First-principles data

PBE0-1/3 run on Li4CdN2 (C2/m), +1.2% biaxial strain in the (0001) plane (remark: doubtful) finished: extinction coefficient at 589 nm = 0.000
DFT-PBEsol run on CdHg3MgSe5 (Imm2), at 4.5 GPa (remark: doubtful) finished: extinction coefficient at 589 nm = 0.772, refractive index at 193 nm = 2.179